First-principles data

Crystal & Functional & Remark & Formation energy per atom (ΔE$_f$) [eV atom⁻¹] \\
\hline
Se$_{0.369}$S$_{0.256}$Sb$_{0.24}$Ge$_{0.135}$ glass & r2SCAN+D3 & a learned potential made the glass & -0.220 \\
silicon aluminum yttrium oxynitride glass (Si$_{0.435}$Al$_{0.405}$Y$_{0.16}$O$_{1.145}$N$_{0.382}$) & r2SCAN & a learned potential made the glass & -2.628 \\
tantalum silicon lanthanum oxynitride glass (Ta$_{0.37}$Si$_{0.35}$La$_{0.28}$O$_{1.591}$N$_{0.303}$) & r2SCAN & a learned potential made the glass & -2.837 \\
silicon aluminum yttrium oxynitride glass (Si$_{0.72}$Al$_{0.2}$Y$_{0.08}$O$_{1.353}$N$_{0.338}$) & r2SCAN & a learned potential made the glass & -2.578 \\
S$_{0.67}$Ge$_{0.18}$Si$_{0.15}$ glass & r2SCAN+D3 & a learned potential made the glass & -0.436 \\
amorphous Ta45Al22La20Si13 oxide & r2SCAN & a learned potential made the glass & -3.154 \\
amorphous Ge33Ga15As5S47 & r2SCAN+D3 & a learned potential made the glass & -0.311 \\